Calculated properties

Compound	Symmetry	Case	Method	Remark	Result
SiH(NMe2)3 adsorbed on bare RuAl(110)	-	coverage 1.00 per nm², reacted: split into SiC6H18N3 (on Ru) and H (on Ru), 1 Si-H bond opened	rev-vdW-DF2	the same calculation in r2SCAN+rVV10 missed its lab check; other products may be lower	reactive adsorption energy relative to the gas-phase molecule (negative = exothermic) -2.86 eV
alpha-Si3N4	P31c	Bi on Si's site, on the 6c site with 4 N neighbours at a mean 1.74 Å, with the pure elements as reservoirs	DFT-HSE06	an unsure finite-size correction; not checked against measurements	formation energy E_f of the defect with charge -5 for a Fermi level at the top of the valence band 32.91 eV
reaction Ta(HI)N* → TaN* + HI* on N-terminated ε-TaN(10-11)	-	-	RPBE//rev-vdW-DF2	this method puts whole depositions too far uphill	reaction energy E_rxn, non-interacting separate adsorbates -0.24 eV
gaseous AsEt	-	name: ethylarsenic	ωB97X-D3(BJ)	-	net atomic charge of arsenic in the Hirshfeld scheme 0.06 e; Hirshfeld charge of the ethyl ligand -0.06 e; Hirshfeld spin population ρ_spin(As) 1.82; Hirshfeld spin density on the ethyl group 0.18
a-In–Ga–Zn–O with cation ratio In:Ga:Zn = 1:1:4	-	In atom (neighbours O at 2.04, 2.15, 2.16, 2.23 and 2.38 Å; nearest metal Zn at 3.08 Å; 2.85 Å from the defect) at interstitial H (charge +1; as a hydroxyl; nearest metals In at 2.5 Å, Zn at 2.5 Å, Zn at 2.5 Å, Zn at 2.7 Å and In at 2.8 Å)	HSE06 on r2SCAN geometries	such values missed their lab check, which had only other elements; a learned potential made the glass; includes a lasting rearrangement of the glass	nuclear quadrupole interaction constant C_Q(¹¹⁵In) 379 MHz; quadrupolar asymmetry parameter η_Q 0.47
zinc-blende AlP	F-43m	Sb on P's site, neutral, 1e20 defects/cm³	HSE06 (partly with r2SCAN force constants) + T-matrix and Boltzmann transport	the same calculation in r2SCAN missed its lab check	average inverse phonon lifetime due to defects at 1 THz 0.51 ns⁻¹; average inverse phonon lifetime due to defects at 1.5 THz 4.3 ns⁻¹; average inverse phonon lifetime due to defects at 2 THz 37 ns⁻¹; average inverse phonon lifetime due to defects at 3 THz 160 ns⁻¹; average inverse phonon lifetime due to defects at 4 THz 81 ns⁻¹; average inverse phonon lifetime due to defects at 6 THz 75 ns⁻¹
aqueous-phase H3PO4 attack on a GeH(GeH3)2–H cluster representing germanium with cleavage of the Ge–H bond	-	with 3 extra water molecules treated explicitly, 1 mol L⁻¹ etchant, direct pathway involving no adduct	ωB97M-V/SMD//B3LYP-D4	this method missed its lab check; the change with temperature is unreliable; ωB97M-V's barriers for Ge and SiGe are far above those from measured etch rates	Δ‡G at 80 °C (greatest increase from the reactants or any preceding local minimum) 161.3 kJ mol⁻¹; per-bond log10 TST rate (rate in s⁻¹) for 1 M etchant at T = 80 °C -11.0; Δ‡G at 160 °C (greatest increase from the reactants or any preceding local minimum) 176.8 kJ mol⁻¹; per-bond log10 TST rate (rate in s⁻¹) for 1 M etchant at T = 160 °C -8.4
monoclinic ZrO2	-	Cd_Zr, most favourable atomic arrangement for each defect charge	DD-r2SCAN	not checked against measurements	lowest eigenvalue of the elastic dipole tensor in charge state -2, with the Fermi level at the VBM (positive for lattice expansion) 5.3 eV; second-largest principal value of the elastic dipole tensor P_ij at q = -2 with the Fermi level at the valence band edge (positive sign for expansion) 8.7 eV; elastic dipole tensor, max. principal value (q = -2, E_F at VBM, > 0 for expansion) 15.8 eV
Mo	Im-3m	isolated 0.73 nm thick (111) slab, 8 atomic layers thick, top surface covered by an ordered hydrogen overlayer at 5.8 atoms nm⁻², T = 300 K, current ∥ [10-1]	DFT-r2SCAN	not checked against measurements	ballistic-limit G/W 4.81 G₀/nm; ballistic Landauer conductance per cross-sectional area G/A 0.512 ×10¹⁵ S/m²; area-normalized ballistic conductance relative to bulk 0.445; σ/σ_bulk (same constant τ) 0.126; fraction of the adsorbate-free film's ballistic conductance along the same lattice direction 0.666
AlN(000-1) with adsorbed H	-	reaction Ga(C2H5)3(g) + H* → Ga(C2H5)2* + C2H6(g) (exchange with a surface group; the molecule's C atom bonds to the surface group's H atom, and the rest of the molecule stays on the surface) at a surface N atom, three out of four top-layer atoms carry H, 1.00 nm² simulation cell	r2SCAN+rVV10	-	transition-state interatomic distance of the C–H bond made in the reaction 1.33 Å; TS bond length of the Ga–C bond that is cleaved 2.36 Å; TS bond length of the N–H bond that is cleaved 1.45 Å; lower bound on ν‡ (imaginary mode, absolute value) 1195 cm-1
gaseous WCl5(SMe)⁺	-	doublet, rearranged, cation of: pentachloro(methanethiolato)tungsten	ωB97X-D3(BJ)	-	net atomic charge of tungsten in the Hirshfeld scheme 0.47 e; least positive chlorine partial atomic charge (Hirshfeld) -0.07 e; Hirshfeld charge of the most positive chlorine atom 0.17 e; Hirshfeld spin population ρ_spin(W) 0.74; lowest Hirshfeld spin population among the chlorine atoms -0.01; highest Hirshfeld spin population among the chlorine atoms 0.09
antipolar Pbca phase of ZrO2 with 6.25% Ti substitution on the cation sublattice	-	in-plane lattice fixed to the polar phase's (001) plane at -1% biaxial strain, most stable orientation of this phase, one Zr30Ti2O64 special quasirandom structure	DFT (LDA)	not checked against measurements	energy relative to the polar orthorhombic Pca2_1 film -16.1 meV per formula unit
bare 4H-SiC(11-20)	-	surface Si atom (bonded to 4 C; 1.5 Å below the surface's top heavy atom; one of 8 alike)	r2SCAN+rVV10	-	minimum bond distance r_min(Si–C) 1.84 Å; maximum Si–C bond length 1.91 Å
otherwise H-terminated Si(110)	-	reaction SiHCl3(g) → SiHCl2* + Cl* (dissociative adsorption; SiHCl2 goes to the Ge atom and Cl to the Si atom) at two bonded surface atoms (bare Si and bare Ge), 1.25 nm² simulation cell	RPBE//r2SCAN+rVV10	not checked against measurements	adsorption energy before reaction, E(adsorbed) − E(separated) 0.25 eV; reaction energy from separated reactants to product -0.94 eV
Cl replacing Si at the coincidence heterointerface of the tetragonal polymorph of MoSi2, (110) face, and the N-terminated (111) face of TiN	-	area per solute 0.71 nm², supercell with 4:9 surface cells, rotation angle 0.1°, in-plane strains in TiN of 0.9% and 0.6%	DFT-r2SCAN	this method missed its lab check; an idealized interface, with no sites tried inside the TiN; the fracture surfaces are metastable	Δ(2γ_int) per solute atom in the Rice-Wang model, solute on the MoSi2 fracture surface (negative = embrittling) -3.24 eV; ΔW_sep/A, solute on the MoSi2 fracture surface -0.73 J/m²
Ru	P63/mmc	tensile axis [0001], superimposed isotropic tension held at 2 GPa, remaining stresses relaxed, with the hydrostatically expanded crystal as the stress and strain reference	DFT-r2SCAN	-	enthalpy per atom at 1% tensile strain relative to zero strain 2.3 meV per atom; enthalpy per atom at 2.5% tensile strain relative to zero strain 14.4 meV per atom; enthalpy per atom at 5% tensile strain relative to zero strain 54.9 meV per atom
Si(111) surface with each topmost Si atom bonded to one H atom	-	etch step (*Si)GeH(OH)2 + HCl(g) → *SiH + GeHCl(OH)2(g) (HCl breaking the last Ge-Si back bond), lateral cell size: 1.15 nm²	r2SCAN+rVV10	-	change in outward dipole moment per cell from the initial surface to the transition state -0.25 e Å; Hirshfeld charge on the reacting Si atom at the transition state 0.05 e; Hirshfeld charge on the reacting Ge atom at the transition state 0.46 e; Hirshfeld charge on the reacting Cl atom at the transition state -0.22 e; Hirshfeld charge on the reacting H atom at the transition state -0.02 e; dipole moment change Δμ_z per cell (z pointing out of the surface, after minus before the step, any volatile product removed) 0.03 e Å
gaseous Ru(cod)(CO)	-	name: carbonyl(1,5-cyclooctadiene)ruthenium	ωB97X-D3(BJ)	-	net atomic charge of ruthenium in the Hirshfeld scheme 0.30 e; Hirshfeld charge on the 1,5-cyclooctadiene ligand -0.18 e; Hirshfeld charge on the CO ligand -0.12 e
PhSH adsorbed on bare Cu2O(111)	-	coverage 0.81 per nm², intact	ωB97M-V//r2SCAN+rVV10	not checked against measurements	adsorption energy (negative if bound) -1.90 eV
a-In–Ga–Zn–O with cation ratio In:Ga:Zn = 1:1:2	-	In atom (bonded to 5 O; to 6 O without the defect; 3.61 Å from the defect) at interstitial H (charge -1; as a hydroxyl; nearest metals Ga at 2.5 Å, In at 2.7 Å, Ga at 2.8 Å, In at 3.0 Å and Zn at 3.1 Å)	LAK on r2SCAN geometries	such values missed their lab check, which had only other elements; a learned potential made the glass; the structure isn't a minimum in HSE06; metals trap two of the electrons, and in HSE06 such forms are almost never as stable as charge +1; includes a lasting rearrangement of the glass	nuclear quadrupole interaction constant C_Q(¹¹⁵In) 263 MHz
the reaction AlH3* + RhCl3* → AlH3Cl* + RhCl2* on Rh(111)	-	-	r2SCAN+rVV10//rev-vdW-DF2	this method puts whole depositions too far uphill; the slab's lower magnetic state isn't used	reaction energy E_rxn, non-interacting separate adsorbates -1.04 eV
oxygen vacancy (V_O) close to the interface between amorphous Al2O3 and amorphous InGa3Zn2O8	-	2.8 Å from interface 2 in a-InGa3Zn2O8, coordinated by 3 Ga and 1 Zn	HISS	one site in one model; one charge is only metastable; the glass itself may hold the carrier; a lower structure may be missing; the same calculation in HSE06 missed its lab check	thermodynamic charge-state transition energy (+2/0) measured from the valence band top of amorphous InGa3Zn2O8 3.98 eV
cleavage of free SiHBrI⁺ into SiBrI and H with the charge retained on the H fragment	-	-	ωB97M-V//ωB97X-D3(BJ)	not checked against measurements	0 K dissociation energy 7.96 eV
Si(nPr)Cl3 adsorbed on bare α-MoO3(010)	-	coverage 0.77 per nm², intact	RPBE-D3//r2SCAN+rVV10	not checked against measurements	adsorption energy (negative if bound) -0.40 eV
aqueous equilibrium [PbF3]⁻ + F⁻ ⇌ [PbF4]²⁻	-	-	ωB97M-V/C-PCM//B3LYP-D4 with no outer waters	the same calculation in ωB97M-V/SMD missed its lab check	log K for binding at 25 °C 2.5
isolated neutral I–Cs atom pair	-	spin-polarized (unrestricted), lowest state found	scalar-relativistic r2SCAN	-	net number of unpaired electrons at 2.8 Å 0.00
amorphous In-Ga-Zn oxide (In:Ga:Zn = 1:3:2)	-	Ga atom (bonded to 4 O; 3.62 Å from the defect) at an O vacancy (charge +2; the missing O was bonded to 1 Ga and 2 Zn; nearest metals Zn at 2.4 Å, Zn at 2.6 Å, Ga at 2.8 Å, Ga at 3.4 Å and Ga at 3.4 Å)	LAK on r2SCAN geometries	such values missed their lab check; a learned potential made the glass	⁷¹Ga NMR quadrupolar coupling parameter C_Q -15.2 MHz
GaN	P63mc	wurtzite phase, under uniaxial tensile stress in the [10-10] direction	DFT-r2SCAN	-	tensile modulus at low strain 302 GPa
isolated neutral O–As atom pair	-	state: lowest found, energy reference: free atoms	scalar-relativistic Hartree-Fock	not checked against measurements	interaction energy at a separation of 0.15 Å 8900.6 eV; interaction energy at a separation of 0.2 Å 5088.0 eV; interaction energy at a separation of 0.25 Å 3243.0 eV; interaction energy at a separation of 0.3 Å 2187.9 eV; interaction energy at a separation of 0.35 Å 1483.0 eV; interaction energy at a separation of 0.4 Å 1031.1 eV
paired Sr_Hf and V_O at the 180° DW on (010) in o-Hf0.5Zr0.5O2 (Pca2_1)	-	opposite sign of tetragonal distortion in the two domains, no polar-layer offset, local Pbca structure, cations layered along [001], defect of charge 0 at fractional coordinates (0, 0, 0) and (0.25, -0.25, -0.25) of the paraelectric parent, 3-coordinated oxygen site, wall area 53 Å² per defect, oxygen crosses the cation plane as the wall moves	HSE06 on r2SCAN+rVV10 geometries	not checked against measurements	energy barrier for moving the defect-free domain wall over the same wall area 0.849 eV
gaseous GaCl3(C2H4)	-	name: trichloro(ethylene)gallium	CCSD(T)//ωB97X-D3(BJ)	not checked against measurements; DFT may falsely share the charge between the ion's pieces	adiabatic ionization energy (cation is a weakly bound complex of fragments) 10.12 eV
quartz (SiO2)	P3221	Au_Si, charge +1, spin 1, about C1 symmetry, nucleus: O with 2 Si at 1.59 to 1.63 Å, 4.06 Å from the atom with the most spin	DFT-HSE06	-	integrated p spin density inside the atomic PAW sphere 0.048 electrons